Simulation summary

monoclinic ordered AgCd0.5Hg1.5AlS4 (C2, monoclinic) by r2SCAN -> calculated band gap 0.94 eV
Ta2Te3 (C2/m) by SevenNet-0 (machine-learned potential) (remark: doubtful: it includes the strain energy of another functional's geometry) -> formation energy from the elements -0.39 eV/atom